DFT results

When orthorhombic C5H6O2 (space group P212121, orthorhombic) is calculated with r2SCAN+rVV10, the electron band mass is 2.40 m₀.

We ran r2SCAN+rVV10 on rhombohedral NaAg2AsCl6 (space group R3, rhombohedral) and found that its electron band mass is 2.00 m₀.

When monoclinic MgCo4O8 (space group C2, monoclinic) is calculated with r2SCAN+U, the electron band mass is 1.90 m₀.

When stannite Cu2CdSnTe4 is calculated with r2SCAN+rVV10, the electron band mass is 0.18 m₀.

We ran r2SCAN on orthorhombic RaCa2(CO3)2F2 (space group Cmcm, orthorhombic) and found that its electron band mass is 1.70 m₀.

When hexagonal K2NaP (space group P63/mmc, hexagonal) is calculated with r2SCAN+rVV10, the electron band mass is 0.20 m₀.

We ran r2SCAN+rVV10 on orthorhombic FrRbAs3 (space group Fmmm, orthorhombic) and found that its electron band mass is 0.57 m₀.

When Cu2O3 (space group R-3c) is calculated with r2SCAN, the electron band mass is 1.80 m₀.

When orthorhombic C12H12CdO6 (space group C2221, orthorhombic) is calculated with r2SCAN+rVV10, the electron band mass is 3.30 m₀.

We ran r2SCAN+rVV10 on monoclinic Cu3(TeO3)2Br2 (space group C2/m, monoclinic) and found that its electron band mass is 1.60 m₀.

We ran r2SCAN on orthorhombic Ca5Si2O8(SO4) (calcium sulphosilicate) (space group Pnma, orthorhombic) and found that its electron band mass is 0.58 m₀.

When Rb(H2)(SeH) (space group Pmc21) is calculated with r2SCAN+rVV10, the electron band mass is 1.20 m₀.

When trigonal NiGa2Se4 (space group P-3m1, trigonal) is calculated with r2SCAN+rVV10, the electron band mass is 0.17 m₀.

When orthorhombic La3IrO7 (space group Cmcm, orthorhombic) is calculated with r2SCAN, the electron band mass is 3.70 m₀.

We ran r2SCAN+rVV10 on tetragonal CsAtF (space group I4/mmm, tetragonal) and found that its electron band mass is 0.86 m₀.

When tetragonal CsCuF3 (space group I4/mcm, tetragonal) is calculated with r2SCAN, the electron band mass is 3.80 m₀.

We ran r2SCAN on monoclinic Cu2MnSnTe2S2 (space group C2, monoclinic) and found that its electron band mass is 0.19 m₀.

We ran r2SCAN+U+rVV10 on trigonal NpTiI6 (space group P-31m, trigonal) and found that its electron band mass is 3.80 m₀.

We ran r2SCAN+rVV10 on KIn2AcBr6 (space group R3) and found that its electron band mass is 1.30 m₀.

When monoclinic Na2YScS4 (space group P2/m, monoclinic) is calculated with r2SCAN, the electron band mass is 0.78 m₀.

We ran r2SCAN+rVV10 on triclinic C9H7CrO3 (space group P-1, triclinic) and found that its electron band mass is 11.00 m₀.

We ran r2SCAN on cubic Co3CrSe4 (space group P-43m, cubic) and found that its electron band mass is 4.30 m₀.

We ran r2SCAN+rVV10 on Li2Ba4Cd3As6 (space group Cmcm) and found that its electron band mass is 0.54 m₀.

We ran r2SCAN on Dy2CuGe4O12 (space group P-1) and found that its electron band mass is 8.10 m₀.

When tetragonal Cs2TcICl5 (space group I4mm, tetragonal) is calculated with r2SCAN+rVV10, the electron band mass is 10.00 m₀.

When orthorhombic Ni(IO3)2·2H2O (space group Pbca, orthorhombic) is calculated with r2SCAN+rVV10, the electron band mass is 0.66 m₀.

When trigonal LiMnCrF6 (space group P-31c, trigonal) is calculated with r2SCAN+U, the electron band mass is 21.00 m₀.

We ran r2SCAN+rVV10 on PbSCl (space group C2/m) and found that its electron band mass is 0.75 m₀.

When Cu2GaAlTe4 (space group I-42m) is calculated with r2SCAN+rVV10, the electron band mass is 0.21 m₀.

We ran r2SCAN+rVV10 on orthorhombic FrCuPuTe3 (space group Cmcm, orthorhombic) and found that its electron band mass is 17.00 m₀.

We ran r2SCAN on tetragonal GaPaMoO6 (space group P42nm, tetragonal) and found that its electron band mass is 12.00 m₀.

When tetragonal Cs2BaSnO4 (space group I-4, tetragonal) is calculated with r2SCAN+rVV10, the electron band mass is 0.43 m₀.